HSEsol gives Ca2Pd3AgSb4 (space group P-4m2) a mean density of states in a window of roughly ±0.4 eV centred on E_F of 0.328 states/eV per atom.